Calculations on the recoil ejection of F from the surface of pristine Si(100) in the p(2×2) buckled-dimer reconstruction after an uptake of 16.9 F atoms nm⁻² (kick along the outward normal to the F atom, which has 1 F-Si bond to the surface and is outermost, 1.18 nm² cell at 0 K, one trajectory after a recoil of 4.419 eV, the departing fragment being the kicked atoms with any ligands that hung on them, less any that have broken away) with r2SCAN molecular dynamics (remark: may be off, as the trajectory didn't conserve energy well) yield a greatest force pulling the departing fragment back of 4.38 eV/Å and a rise of the departing fragment at the greatest force of 2.10 Å.